DFT results

1. sodium manganese bismuth oxide (Na2Mn3BiO8) in No. 166: PBE+U lattice constant a 6.232 Å, lattice constant c 16.23 Å
2. LuSnPBr in R3m, +1.5% uniaxial strain along [0001]: r²SCAN density of states within about 0.2 eV of the Fermi level 0.515 states/eV per atom, mean Fermi velocity 2.573 10⁵ m/s